Simulation summary

[r²SCAN+rVV10] Pbcn Mo2C(010) on P63mc Ru7B3(10-10): work per unit area to separate the interface into two free surfaces = 5.07 J m-2, shortest interatomic distance across the interface = 2.00 Å, work function difference (Mo2C minus Ru7B3) = -0.412 eV